Simulation summary

Within HSE06, a Pt<sub>Ga</sub> center in wurtzite gallium nitride (P6<sub>3</sub>mc) (charge +1, spin 1, about Cs symmetry, nucleus: Ga with 4 N at 1.93 to 1.96 Å, 3.22 Å from the atom with the most spin) (remark: the ground state is unsure; the isotropic part lacks core polarization) is found to have an isotropic ⁶⁹Ga hyperfine coupling a of -19.1 MHz and an axial ⁶⁹Ga hyperfine coupling b (A∥ = a + 2b) of 0.66 MHz.